Relaxed structures from a DFT study of Y on Al's site in InAlP2 (P-4m2)

They can include metastable forms and reference structures, such as a clean host or a free molecule. Learned potentials proposed many of the starting structures, and made any amorphous part.

A periodic cell (Al11In12P24Y), relaxed in r2SCAN with forces of up to 0.15 eV/Å left:
48
Lattice="-4.0164 -8.0328 -5.6938 4.0164 -8.0328 5.6938 -8.0328 4.0164 5.6938" pbc="T T T"
Al -6.123 -6.039 -2.88
P -2.042 -12.089 -1.577
P -6.003 -4.039 -1.587
P -6.019 -8.023 -1.546
P -2.002 -8.263 -1.392
P -2.005 -3.804 -1.408
In -0.038 -12.026 -0.055
In -8.026 -8.025 0.002
In -7.998 -4.046 -0.042
In -4.058 -3.979 0.044
In -4.053 -8.063 0.055
In 0.037 -3.975 0.052
P -0.225 -14.061 1.418
P -7.791 -2 1.422
P 0.006 -6.025 1.527
P -4.047 -10.071 1.586
P -0.003 -10.082 1.566
P -8.016 -6.02 1.554
P -4.01 -6.018 1.553
P -3.949 -1.976 1.576
P 0.042 -1.971 1.578
Al -2.019 -10.045 2.842
Al -1.989 -6.011 2.825
Al -6.049 -10.052 2.867
Al 1.986 -9.99 2.852
Al -10.016 -6.083 2.858
Al -6.013 -6.019 2.851
Y -10.035 -2.023 2.851
Al -5.932 -1.988 2.857
Al -1.957 -2 2.861
P -6.026 -8.031 4.143
P -1.99 -8.017 4.102
P 1.969 -8 4.113
P -6.012 -4.006 4.141
P -1.997 -4.015 4.134
P -6.036 -12.053 4.16
P -6.025 0.013 4.158
In 3.967 -8.066 5.644
In -3.985 -7.992 5.65
In -0.013 -8.03 5.69
In -7.983 -4.056 5.737
In -4.002 -4.011 5.684
In -0.006 -4.019 5.697
P -4.051 -6.014 7.239
P -0.092 -6.025 7.238
P -4.015 -2.006 7.236
Al -2.063 -6.021 8.549
Al -6.028 -2.011 8.513

A periodic cell (Al11In12P24Y, charge +2), relaxed in r2SCAN:
48
Lattice="-4.0164 -8.0328 -5.6938 4.0164 -8.0328 5.6938 -8.0328 4.0164 5.6938" pbc="T T T"
In -3.927 -7.996 -5.557
P -3.511 -6.564 -3.365
Al -5.883 -6.186 -2.716
P -2.511 -8.085 -1.783
P -5.962 -4.094 -1.639
P -2.102 -12.046 -1.545
P -2.104 -3.665 -1.489
P -6.175 -8.134 -1.444
In -8.007 -4.099 -0.158
In -0.051 -8.058 0.041
In -4.075 -3.978 0.022
In -0.082 -3.88 0.007
In -4.226 -8.082 0.126
P -7.649 -2.015 1.156
P -8.096 -6.022 1.498
P -4.047 -6.004 1.539
P -0.067 -5.976 1.469
P -3.883 -1.988 1.538
P -4.056 -10.086 1.607
P -0.019 -10.06 1.58
P -0.033 -2.032 1.578
Al -5.875 -1.981 2.685
Al -6.093 -10.086 2.829
Al -10.088 -6.094 2.766
Al -6.083 -6.006 2.764
Al -2.035 -6.02 2.819
Al 1.973 -5.997 2.82
Al -2.051 -10.068 2.875
Al -1.988 -2.053 2.917
Y -9.069 -1.867 3.338
P -6.171 -3.968 4.042
P -6.072 -12.074 4.129
P -5.993 -8.035 4.063
P -1.942 -8.014 4.072
P -6.164 -0.03 4.056
P 2.073 -7.878 4.224
P -2.041 -4.059 4.165
In -8.022 -7.727 5.431
In -3.96 -7.932 5.591
In -4.108 -3.985 5.644
In 0.018 -8.01 5.694
In -4.203 -0.033 5.687
In -0.061 -4.066 5.771
P -4.02 -5.981 7.194
P -4.087 -2.012 7.228
P 0.106 -6.063 7.307
Al -1.997 -6.026 8.497
Al -5.955 -5.81 8.567

A periodic cell (Al23In24P48Y), relaxed in r2SCAN:
96
Lattice="0 8.0328 11.3876 8.0328 -12.0491 0 8.0328 12.0491 0" pbc="T T T"
In 8.038 -0.001 0
In 12.042 -0.001 0.001
P 7.798 -10.043 1.401
P 4.242 2.011 1.404
P 8.029 -6.015 1.548
P 12.043 -2.006 1.549
P 8.079 2.007 1.537
P 11.992 2.009 1.538
P 4.011 6.034 1.549
P 8.031 6.011 1.54
P 12.047 6.014 1.539
P 4.01 -2.028 1.556
P 8.03 -2.003 1.551
P 8.034 10.02 1.556
Al 6.016 -6.031 2.842
Al 6.022 -2.012 2.848
Al 10.036 -1.967 2.846
Al 6.102 2.006 2.828
Al 10.034 2 2.85
Al 13.97 2.003 2.825
Al 6.023 6.021 2.84
Al 10.037 5.971 2.834
Al 6.018 10.038 2.845
Al 10.036 -5.916 2.852
Y 2 2.004 2.867
Al 10.037 9.927 2.864
P 6.022 -4.024 4.139
P 6.029 0 4.138
P 14.053 -0.001 4.138
P 6.028 4.011 4.134
P 10.038 3.988 4.139
P 14.048 4.008 4.134
P 10.039 7.939 4.146
P 6.023 8.027 4.137
P 10.041 -3.938 4.153
P 10.04 0.015 4.155
P 2.01 4.276 4.274
P 10.036 11.787 4.287
In 8.027 -4.013 5.694
In 4.054 -0.043 5.735
In 8.03 -0.005 5.699
In 12.051 -0.005 5.699
In 8.035 4.008 5.686
In 12.04 4.009 5.685
In 4.052 4.063 5.729
In 16.029 4.067 5.721
In 4.019 8.04 5.695
In 8.03 8.015 5.691
In 12.048 8.015 5.69
In 7.99 12.005 5.741
P 4.005 2.014 7.221
P 8.028 2.007 7.243
P 12.048 2.007 7.241
P 8.036 6.005 7.238
P 12.036 6.007 7.237
P 8.036 14.07 7.217
P 8.011 -5.997 7.275
P 8.031 -2.011 7.25
P 4.032 6.055 7.275
P 4.01 10.04 7.253
P 8.012 9.999 7.27
P 12.06 10.003 7.267
Al 6.028 -2.024 8.547
Al 10.035 -2.011 8.547
Al 6.007 2.018 8.518
Al 10.037 2.007 8.537
Al 2.004 6.026 8.548
Al 6.043 6.02 8.542
Al 10.035 6.014 8.538
Al 14.028 6.018 8.538
Al 10.035 10.031 8.542
Al 6.034 14.067 8.517
Al 10.036 14.061 8.528
Al 6.01 10.022 8.55
P 5.997 0.012 9.794
P 10.038 0.002 9.837
P 2.004 4.012 9.833
P 6.026 4.012 9.829
P 10.041 4.011 9.837
P 14.055 4.012 9.827
P 2.003 8.031 9.847
P 6.046 8.01 9.828
P 10.042 8.021 9.831
P 14.029 8.012 9.82
P 6.047 12.062 9.793
P 10.038 12.051 9.818
In 7.992 0.041 11.34
In 4.051 12.093 11.34
In 4.017 4.008 11.38
In 8.03 4.023 11.386
In 12.051 4.02 11.385
In 4.044 7.984 11.355
In 16.027 7.981 11.353
In 8.031 12.045 11.373
In 12.044 12.046 11.373
In 8.027 16.055 11.383

A periodic cell (Al11In12P24Y), relaxed in HSE06:
48
Lattice="-4.0164 -8.0328 -5.6938 4.0164 -8.0328 5.6938 -8.0328 4.0164 5.6938" pbc="T T T"
Al -6.116 -6.038 -2.876
P -2.041 -12.086 -1.577
P -6.008 -4.04 -1.578
P -6.023 -8.025 -1.544
P -2.001 -8.271 -1.383
P -2.003 -3.791 -1.398
In -0.041 -12.026 -0.052
In -8.025 -8.026 0.005
In -8.001 -4.045 -0.04
In -4.054 -3.976 0.046
In -4.053 -8.066 0.056
P -0.236 -14.063 1.402
P -7.784 -1.999 1.405
P -4.011 -6.017 1.547
P 0.005 -6.02 1.525
P -4.044 -10.072 1.58
P -0.001 -10.077 1.562
P -8.02 -6.02 1.553
P -3.956 -1.973 1.572
P 0.036 -1.975 1.573
Al -2.018 -10.05 2.843
Al -1.991 -6.01 2.828
Al -6.045 -10.052 2.866
Al 1.988 -9.988 2.853
Al -10.022 -6.082 2.858
Al -6.013 -6.021 2.851
Y -10.036 -2.019 2.85
Al -5.936 -1.989 2.854
Al -1.963 -2 2.86
P -6.027 -8.032 4.147
P -1.989 -8.02 4.1
P 1.971 -8.002 4.115
P -6.01 -4.008 4.142
P -2.001 -4.014 4.138
P -6.039 -12.053 4.161
P -6.022 0.012 4.157
In 3.967 -8.066 5.646
In -3.979 -7.992 5.646
In -0.012 -8.026 5.69
In -7.982 -4.053 5.738
In -4.003 -4.013 5.691
In -0.005 -4.022 5.697
In -7.994 0.042 5.743
P -4.047 -6.018 7.238
P -0.083 -6.026 7.239
P -4.017 -2.006 7.237
Al -2.056 -6.021 8.548
Al -6.03 -2.011 8.518

A periodic cell (Al11In12P24Y, charge +2), relaxed in HSE06 with forces of up to 0.18 eV/Å left:
48
Lattice="-4.0164 -8.0328 -5.6938 4.0164 -8.0328 5.6938 -8.0328 4.0164 5.6938" pbc="T T T"
P -3.526 -6.607 -3.358
Al -5.89 -6.179 -2.717
P -2.513 -8.087 -1.774
P -5.967 -4.089 -1.63
P -2.108 -12.044 -1.539
P -2.112 -3.672 -1.492
P -6.174 -8.13 -1.446
In -8.008 -4.102 -0.155
In -4.08 -3.977 0.025
In -0.085 -3.87 0.004
In -4.229 -8.075 0.124
In -0.018 -8.056 0.059
In -11.956 -3.986 0.124
P -7.647 -2.018 1.158
P -8.093 -6.022 1.494
P -4.049 -6.001 1.535
P -0.07 -5.964 1.462
P -3.876 -1.988 1.536
P -4.053 -10.085 1.593
P -0.011 -10.066 1.586
P -0.034 -2.016 1.58
Al -5.871 -1.981 2.688
Al -6.09 -10.085 2.821
Al -10.087 -6.091 2.766
Al -6.083 -6.009 2.765
Al -2.038 -6.024 2.818
Al 1.975 -5.992 2.815
Al -2.054 -10.068 2.872
Al -1.987 -2.059 2.925
Y -9.091 -1.87 3.325
P -6.171 -3.971 4.043
P -6.066 -12.071 4.126
P -5.98 -8.038 4.065
P -1.939 -8.017 4.077
P -6.169 -0.034 4.065
P 2.069 -7.867 4.233
P -2.049 -4.069 4.175
In -8.016 -7.706 5.413
In -3.952 -7.934 5.592
In -4.114 -3.987 5.644
In 0.014 -8.011 5.698
In -4.203 -0.027 5.685
In -0.066 -4.068 5.77
P -4.015 -5.983 7.188
P -4.085 -2.01 7.218
P 0.103 -6.062 7.303
Al -1.998 -6.031 8.502
Al -5.946 -5.805 8.572

A periodic cell (Al11In12P24Y), relaxed in DD-RSH-CAM:
48
Lattice="-4.0164 -8.0328 -5.6938 4.0164 -8.0328 5.6938 -8.0328 4.0164 5.6938" pbc="T T T"
Al -6.117 -6.038 -2.877
P -2.041 -12.087 -1.583
P -6.022 -8.025 -1.55
P -6.007 -4.04 -1.585
P -2.001 -8.271 -1.389
P -2.004 -3.792 -1.405
In -0.04 -12.026 -0.053
In -8.025 -8.025 0.004
In -8 -4.045 -0.04
In -4.055 -3.976 0.046
In -4.053 -8.065 0.057
P -0.235 -14.063 1.409
P -7.785 -1.998 1.413
P 0.004 -6.021 1.53
P -4.045 -10.072 1.587
P -0.002 -10.078 1.568
P -8.019 -6.02 1.559
P -4.01 -6.017 1.553
P -3.955 -1.973 1.579
P 0.037 -1.974 1.579
Al -2.018 -10.05 2.843
Al -1.99 -6.01 2.828
Al -6.046 -10.052 2.867
Al 1.988 -9.987 2.853
Al -10.021 -6.083 2.859
Al -6.012 -6.021 2.851
Y -10.037 -2.019 2.85
Al -5.935 -1.988 2.855
Al -1.962 -2 2.86
P -6.027 -8.032 4.141
P -1.989 -8.02 4.093
P 1.971 -8.001 4.109
P -6.01 -4.008 4.136
P -2 -4.014 4.132
P -6.039 -12.052 4.156
P -6.023 0.012 4.151
In 3.967 -8.066 5.646
In -3.979 -7.992 5.646
In -0.012 -8.026 5.69
In -7.981 -4.054 5.738
In -4.003 -4.014 5.691
In -0.004 -4.022 5.698
In -7.994 0.043 5.743
P -4.048 -6.019 7.244
P -0.085 -6.026 7.244
P -4.017 -2.006 7.242
Al -2.058 -6.02 8.549
Al -6.03 -2.011 8.517

A periodic cell (Al11In12P24Y, charge +2), relaxed in DD-RSH-CAM with forces of up to 0.14 eV/Å left:
48
Lattice="-4.0164 -8.0328 -5.6938 4.0164 -8.0328 5.6938 -8.0328 4.0164 5.6938" pbc="T T T"
P -3.516 -6.588 -3.353
Al -5.884 -6.182 -2.72
P -2.511 -8.083 -1.781
P -5.964 -4.091 -1.641
P -2.108 -12.045 -1.542
P -6.176 -8.13 -1.451
P -2.116 -3.674 -1.507
In -8.007 -4.106 -0.16
In -4.081 -3.977 0.023
In -0.089 -3.866 0.004
In -4.226 -8.075 0.123
In -0.028 -8.063 0.061
In -11.956 -3.973 0.127
P -7.644 -2.02 1.157
P -8.093 -6.021 1.5
P -4.049 -6 1.542
P -0.07 -5.964 1.464
P -3.873 -1.988 1.541
P -4.054 -10.086 1.6
P -0.009 -10.076 1.596
P -0.033 -2.009 1.586
Al -5.87 -1.981 2.688
Al -6.091 -10.086 2.822
Al -10.086 -6.091 2.77
Al -6.083 -6.008 2.767
Al -2.036 -6.024 2.816
Al 1.975 -5.99 2.814
Al -2.054 -10.068 2.872
Al -1.985 -2.06 2.928
Y -9.082 -1.871 3.326
P -6.18 -3.968 4.038
P -6.07 -12.072 4.12
P -5.98 -8.039 4.059
P -1.938 -8.017 4.07
P -6.174 -0.036 4.058
P 2.069 -7.863 4.229
P -2.049 -4.071 4.171
In -8.015 -7.731 5.427
In -3.952 -7.931 5.59
In -4.119 -3.986 5.642
In 0.013 -8.011 5.699
In -4.208 -0.027 5.685
In -0.066 -4.069 5.771
P -4.015 -5.982 7.194
P -4.085 -2.011 7.223
P 0.105 -6.063 7.311
Al -1.997 -6.033 8.502
Al -5.945 -5.8 8.573
